* α-cristobalite SiO2(101) with single silanols (one OH per surface Si) at 4.9 per nm², reaction O-Zr(C5H5)(NMe2)2* + O3 → O-Zr(NMe2)2(C5H5O3)* (oxidant's insertion; following O-H* + ZrCp(NMe2)3 → O-Zr(C5H5)(NMe2)2* + HNMe2; the grafted Zr is bonded to one O of the surface), slab model with a 1.63 nm² lateral cell: r2SCAN+rVV10 shorter of the two new C-O bond distances in the product 1.46 Å, larger of the two new carbon–oxygen bond lengths in the product structure 1.47 Å